formula  system  method  remark  core-level Hf 4f7/2 binding-energy shift (relative to the substrate's own line) [eV]
monoclinic HfO2(-111) hydroxylated to 2.3 bridged and 2.3 terminal OH groups/nm²  surface Hf atom (bonded to 6 O; 1.5 Å below the adsorbate-free surface's top heavy atom) beside the adsorbed product of the step O-H* + (O)2Hf(C5H5)(NMe2)* → (O)3Hf(C5H5)* + HNMe2 (earlier: HfCp(NMe2)3 binds at O-H and loses NMe2 as HNMe2, then the grafted group loses NMe2 as HNMe2 to another O-H), coverage 0.76 per nm²  HSE06 ΔSCF on r2SCAN+rVV10 geometries  its lab check passed, but had no case like this; the product may have lower forms; less sure for a transition metal in a compound  0.45